Calculated properties

When the (001) surface of Cu (Fm-3m) (8.9 Å film) is calculated with GGA-PBEsol (remark: doubtful), the density of states within about 0.2 eV of the Fermi level is 0.326 states/eV per atom.
We ran GGA-PBEsol on an erbium monoarsenide(1 1 0) slab (Fm-3m) (4.0 Å film) (remark: not the ground state; doubtful) and found that its density of states within about 0.2 eV of the Fermi level is 2.253 states/eV per atom and its spin polarisation near the Fermi level is -74.20 %.
We ran GGA-PBE on a (111)-cut slab of Cd3Nb (about 12 Å thick, with Ag for the outermost Cd) and found that its density of states within about 0.2 eV of the Fermi level is 0.750 states/eV per atom.
When a D022-Ga3Ti(1 0 0) slab (7.5 Å film) is calculated with LDA, the density of states within about 0.2 eV of the Fermi level is 0.743 states/eV per atom.